With DFT-r2SCAN, we obtain for a neutral carbon monovacancy (VC) (site 4 of 5) in monoclinic SnSi4C5 [Cm, No. 8] (supercell size: 30 atoms, reference: pure elements) (remark: doubtful: it includes the strain energy of another functional's geometry) a formation energy of 4.97 eV. With DFT-PBEsol, we obtain for a neutral nitrogen monovacancy (VN) (site 8 of 8) in triclinic ZrHf2Si3N8 [P1, No. 1] (supercell size: 28 atoms, reference: pure elements) a formation energy of 3.23 eV.